Simulation summary

parallel bilayer of GaSe-type InS on SnSe2 sliding from AbC AbbA to AbC BccB stacking, stacking listed bottom to top, anions in uppercase, layers strained to a common in-plane lattice constant by rev-vdW-DF2 (remark: not checked against measurements; sensitive to the choice of valence shells) → interlayer binding energy (in AbC AbbA stacking) 16.80 meV/Å², sliding barrier out of AbC AbbA stacking 22.05 meV per unit cell, ΔE/A for sliding out of AbC AbbA stacking 1.709 meV/Å², sliding barrier per unit cell out of AbC BccB stacking 15.55 meV per unit cell, peak interlayer shear stress (out of AbC AbbA stacking) 372 MPa
monoclinic ZrO2, Co substitutional on Zr, charge +1, spin 2, about C1 symmetry, nucleus: Zr with 7 O at 2.04 to 2.28 Å, 3.15 Å from the atom with the most spin by PBEsol on HSE06 geometries (remark: hardly checked against measurements for such a metal; a lower, rearranged state exists; the ground state is unsure; another electronic state than HSE06's; the isotropic part lacks core polarization) → ⁹¹Zr dipolar hyperfine term T (A∥ = a_iso + 2T) -0.87 MHz